One HF molecule in amorphous-phase As2Se3 (one amorphous cell, at the diffusion path's bottleneck, nearest atom 2.19 Å from its center in the gas-free matrix, minimum penetrant–matrix distance H–Se 2.60 Å) was studied in r²SCAN+rVV10 (remark: not checked against measurements; a learned potential made the glass; the gas only turns or shifts at the saddle; a lower path may be missing), where its permeation activation energy EP (maximum along the most favorable pathway through the glass, measured from the free gas) equals 0.02 eV, its activation energy for diffusion, from the most stable site to the top of the easiest path through the glass equals 0.56 eV and its ZPVE contribution to the permeation energy barrier equals 0.03 eV.

One N2 molecule in amorphous Hf2Si2O5N2 (at one cell's bottleneck, in a ring of 1 Hf, 5 Si, 4 N and 2 O atoms, centred 2.15 Å from the nearest atom of the undisturbed glass, closest contact N to O 2.32 Å) was studied in r²SCAN on r²SCAN+rVV10 geometries (remark: not checked against measurements; a learned potential made the glass; for the intact gas, which may also react with the glass), where its permeation activation energy EP (maximum along the most favorable pathway through the glass, measured from the free gas) equals 2.85 eV and its activation energy for diffusion, from the most stable site to the top of the easiest path through the glass equals 2.25 eV.

Within r²SCAN on r²SCAN+rVV10 geometries, one N2 molecule in amorphous-phase Y2Si2O7 (at one cell's bottleneck, in a ring of 2 Y, 3 Si and 5 O atoms, centred 1.74 Å from the nearest atom of the undisturbed glass, closest contact N to O 2.35 Å) (remark: not checked against measurements; a learned potential made the glass; bonds of the glass change; a lower path may be missing) is found to have a permeation activation energy EP (maximum along the most favorable pathway through the glass, measured from the free gas) of 4.12 eV and an activation energy for diffusion, from the most stable site to the top of the easiest path through the glass of 3.57 eV.

One H2O molecule in amorphous GeSe2 (at one cell's bottleneck, centred 2.47 Å from the nearest atom of the undisturbed glass, closest contact H to Se 2.38 Å) was studied in r²SCAN+rVV10 (remark: not checked against measurements; a learned potential made the glass; bonds of the glass change; a lower path may be missing; the top is approximate, as no saddle converged), where its permeation activation energy EP (maximum along the most favorable pathway through the glass, measured from the free gas) equals 0.11 eV, its activation energy for diffusion, from the most stable site to the top of the easiest path through the glass equals 0.62 eV and its ZPVE contribution to the permeation energy barrier equals 0.06 eV.

Within rev-vdW-DF2 on r²SCAN+rVV10 geometries, one triplet O2 molecule in borosilicate glass with an atomic ratio B:Si = 4:15 (modeled as Si30B8O72) (remark: not checked against measurements; the glass is a bond-switching model; the search can miss sites where the gas takes an electron or reacts) is found to have a median of ETS − E_gas for permeation over 5 cells (TS: highest point of the easiest path through the glass, gas: free-gas reference state) of 0.65 eV and a median Ea for diffusion (highest transition state on the easiest route through the glass vs. the most stable site, n = 5 cells) of 0.93 eV.

One Cl2 molecule in amorphous-phase GeS2 (one amorphous cell, at the diffusion path's bottleneck, nearest atom 2.29 Å from its center in the gas-free matrix, minimum penetrant–matrix distance Cl–S 2.82 Å) was studied in PBE0-D3(BJ) on r²SCAN+rVV10 geometries (remark: not checked against measurements; a learned potential made the glass; for the intact gas, which may also react with the glass), where its permeation activation energy EP (maximum along the most favorable pathway through the glass, measured from the free gas) equals 0.95 eV and its activation energy for diffusion, from the most stable site to the top of the easiest path through the glass equals 1.46 eV.

One NH3 molecule in amorphous SiO_x (x = 1.5) in a supercell of composition Si44O66 (at one cell's bottleneck, in a ring of 10 Si and 4 O atoms, centred 1.7 Å from the nearest atom of the undisturbed glass, closest contact H to O 1.98 Å) was studied in r²SCAN+rVV10 (remark: not checked against measurements; the glass is a bond-switching model; for the intact gas, which may also react with the glass; a lower path may be missing), where its permeation activation energy EP (maximum along the most favorable pathway through the glass, measured from the free gas) equals 0.56 eV, its activation energy for diffusion, from the most stable site to the top of the easiest path through the glass equals 1.25 eV and its ZPVE contribution to the permeation energy barrier equals 0.15 eV.

Within PBE0-D3(BJ) on r²SCAN+rVV10 geometries, one Kr atom in low-k organosilicate glass (SiCOH) with a 1:1 CH3:Si ratio (Si22C22O33H66 supercell) (remark: not checked against measurements; the glass is a bond-switching model; in some cells the gas only turns or shifts at the saddle, or the top is approximate, as no saddle converged, or what the saddle joins is unconfirmed, or the barrier is only a lower bound for its path, or one of the path's saddles is unconfirmed, so the barrier may be too low) is found to have a median of ETS − E_gas for permeation over 5 cells (TS: highest point of the easiest path through the glass, gas: free-gas reference state) of 0.35 eV and a median Ea for diffusion (highest transition state on the easiest route through the glass vs. the most stable site, n = 5 cells) of 0.59 eV.

Within r²SCAN+rVV10, one HF molecule in amorphous SiO_x (x = 1.75) in a supercell of composition Si40O70 (at one cell's bottleneck, in a ring of 7 Si and 5 O atoms, centred 2 Å from the nearest atom of the undisturbed glass, closest contact H to O 1.42 Å) (remark: not checked against measurements; the glass is a bond-switching model) is found to have a permeation activation energy EP (maximum along the most favorable pathway through the glass, measured from the free gas) of 0.28 eV, an activation energy for diffusion, from the most stable site to the top of the easiest path through the glass of 0.86 eV and a ZPVE contribution to the permeation energy barrier of 0.08 eV.

One H2 molecule in amorphous-phase LaAlO3 (one amorphous cell, at the diffusion path's bottleneck, nearest atom 1.73 Å from its center in the gas-free matrix, minimum penetrant–matrix distance H–O 1.53 Å) was studied in rev-vdW-DF2 on r²SCAN+rVV10 geometries (remark: not checked against measurements; a learned potential made the glass; bonds of the glass change; for the intact gas, which may also react with the glass; the gas reacts beyond the saddle), where its permeation activation energy EP (maximum along the most favorable pathway through the glass, measured from the free gas) equals 1.39 eV and its activation energy for diffusion, from the most stable site to the top of the easiest path through the glass equals 1.23 eV.

Within rev-vdW-DF2 on r²SCAN+rVV10 geometries, one H2 molecule in amorphous-phase WO3 (one amorphous cell, at the diffusion path's bottleneck, nearest atom 3.05 Å from its center in the gas-free matrix, minimum penetrant–matrix distance H–O 3.07 Å) (remark: not checked against measurements; a learned potential made the glass; its cells are open ones, with large voids; a lower path may be missing; the top is approximate, as no saddle converged) is found to have a permeation activation energy EP (maximum along the most favorable pathway through the glass, measured from the free gas) of -0.07 eV.

Within PBE0-D3(BJ) on r²SCAN+rVV10 geometries, one Kr atom in amorphous-phase Zr2Al2O7 (remark: not checked against measurements; a learned potential made the glass; in some cells the gas only turns or shifts at the saddle, or a lower path may be missing, or what the saddle joins is unconfirmed, or the barrier is only a lower bound for its path) is found to have a median of ETS − E_gas for permeation over 5 cells (TS: highest point of the easiest path through the glass, gas: free-gas reference state) of 6.02 eV and a median Ea for diffusion (highest transition state on the easiest route through the glass vs. the most stable site, n = 5 cells) of 4.24 eV.

Within r²SCAN on r²SCAN+rVV10 geometries, one Cl2 molecule in amorphous-phase TiSi2O6 (at one cell's bottleneck, in a ring of 7 Si and 7 O atoms, centred 1.69 Å from the nearest atom of the undisturbed glass, closest contact Cl to O 2.75 Å) (remark: not checked against measurements; a learned potential made the glass; for the intact gas, which may also react with the glass) is found to have a permeation activation energy EP (maximum along the most favorable pathway through the glass, measured from the free gas) of 2.13 eV and an activation energy for diffusion, from the most stable site to the top of the easiest path through the glass of 2.42 eV.

Within rev-vdW-DF2 on r²SCAN+rVV10 geometries, one NO molecule in amorphous SiBCN with 8% H (modelled as Si28B24N54C8H10) (at one cell's bottleneck, in a ring of 8 Si, 3 B and 11 N atoms, centred 1.95 Å from the nearest atom of the undisturbed glass, closest contact O to H 2.00 Å) (remark: not checked against measurements; the glass is a bond-switching model; the search can miss sites where the gas takes an electron or reacts; for the intact gas, which may also react with the glass) is found to have a permeation activation energy EP (maximum along the most favorable pathway through the glass, measured from the free gas) of 0.80 eV.

Within PBE0-D3(BJ) on r²SCAN+rVV10 geometries, one He atom in amorphous GeSe (at one cell's bottleneck, centred 2.15 Å from the nearest atom of the undisturbed glass, closest contact He to Se 2.60 Å) (remark: not checked against measurements; a learned potential made the glass) is found to have a permeation activation energy EP (maximum along the most favorable pathway through the glass, measured from the free gas) of 0.53 eV and an activation energy for diffusion, from the most stable site to the top of the easiest path through the glass of 0.57 eV.

Within r²SCAN on r²SCAN+rVV10 geometries, one N2 molecule in amorphous-phase GeO2 (at one cell's bottleneck, in a ring of 8 Ge and 8 O atoms, centred 1.38 Å from the nearest atom of the undisturbed glass, closest contact N to O 2.63 Å) (remark: not checked against measurements; a learned potential made the glass; bonds of the glass change) is found to have a permeation activation energy EP (maximum along the most favorable pathway through the glass, measured from the free gas) of 1.61 eV and an activation energy for diffusion, from the most stable site to the top of the easiest path through the glass of 1.72 eV.